## fluorite ceria, Pt_Ce center
r2SCAN results
remark: the spin is unsure
on-site magnetic moment of Pt in the +3 charge state, integrated over the PAW sphere: 0.36 Bohr magnetons

## ordered In0.125Al0.875N (#8), Pt_Al center, ordered alloy, Wyckoff position 2a, coordinated by 4 N at an average distance of 1.91 Å
r2SCAN results
remark: the spin is unsure
on-site magnetic moment of Pt in the +1 charge state, integrated over the PAW sphere: 0.88 Bohr magnetons
on-site magnetic moment of Pt in the 0 charge state, integrated over the PAW sphere: 1.39 Bohr magnetons
on-site magnetic moment of Pt in the -2 charge state, integrated over the PAW sphere: 0.53 Bohr magnetons